GAM predicts that AlGa2NAs2 (Imm2, no. 44) (+2.25% strain along [100], no Poisson relaxation) (remark: without LO-TO splitting) has a highest optical phonon frequency at Γ of 428 cm^-1.
MACE-MPA-0 (machine-learned potential) gives MgScSn2 (P4/mmm, no. 123) (remark: without LO-TO splitting) a highest optical phonon frequency at Γ of 220 cm^-1.
MACE-MPA-0 (machine-learned potential) predicts that Zr2TaN3 (Immm, no. 71) (remark: without LO-TO splitting) has a highest optical phonon frequency at Γ of 460 cm^-1.
DFT (PBEsol) gives Fr2NbSeCl5 (I4mm) (+3% uniaxial strain along [001], other dimensions held) (remark: without LO-TO splitting) a highest optical phonon frequency at Γ of 332 cm^-1.
r2SCAN meta-GGA gives Cd3BeS3Te (R3m, no. 160) (remark: without LO-TO splitting) a highest optical phonon frequency at Γ of 444 cm^-1.
PET-OMAD-S+D3(BJ) (machine-learned potential) gives CuGaBr4 (I-4, no. 82) (remark: without LO-TO splitting) a highest optical phonon frequency at Γ of 260 cm^-1.
DFT (PBEsol) gives ScNb2Al (P4/mmm, no. 123) (remark: without LO-TO splitting) a highest optical phonon frequency at Γ of 343 cm^-1.
DFT (PBEsol) gives Be2CuAlTe4 (I-42m, no. 121) (at p = 3 GPa) (remark: without LO-TO splitting) a highest optical phonon frequency at Γ of 498 cm^-1.
MACE-MPA-0+D3(BJ) (machine-learned potential) gives TiSiO4 (Pmc2_1, no. 26) (remark: without LO-TO splitting) a highest optical phonon frequency at Γ of 1082 cm^-1.
r2SCAN meta-GGA predicts that NbNi5 (P-62m, no. 189) (remark: without LO-TO splitting) has a highest optical phonon frequency at Γ of 295 cm^-1.
PET-OMat-S (machine-learned potential) gives D1a Ni4W (remark: without LO-TO splitting) a highest optical phonon frequency at Γ of 255 cm^-1.
HSE06+D3(BJ) gives CdCl2 (P3m1, no. 156) (remark: without LO-TO splitting) a highest optical phonon frequency at Γ of 245 cm^-1.
DFT (PBEsol) predicts that alpha-Ta2C (P-3m1, no. 164) (+2.4% shear, axes [11-20] and [1-100]) (remark: without LO-TO splitting) has a highest optical phonon frequency at Γ of 685 cm^-1.
r2SCAN meta-GGA predicts that RbBaSb (P6_3/mmc, no. 194) (remark: without LO-TO splitting) has a highest optical phonon frequency at Γ of 135 cm^-1.
r2SCAN meta-GGA gives Nb7Ir (I4/mmm, no. 139) (remark: without LO-TO splitting) a highest optical phonon frequency at Γ of 247 cm^-1.
HSE06 hybrid DFT predicts that TiPtNi2 (P4/mmm, no. 123) (remark: without LO-TO splitting) has a highest optical phonon frequency at Γ of 241 cm^-1.